We ran r2SCAN+rVV10 on XeF₂ adsorbed on the clean, buckled-dimer Si(100)-p(2×2) surface (coverage 0.85 per nm², reacted: split into Xe (unbound) and 2 × F (on Si), 2 Xe-F bonds opened) and found that its length of the shortest adsorbate-to-surface F-Si bond is 1.61 Å.